Computed values

When LaCu2Zn (space group Pnma) is calculated with DFT (r2SCAN), the states at the Fermi level is 0.48 per eV per atom.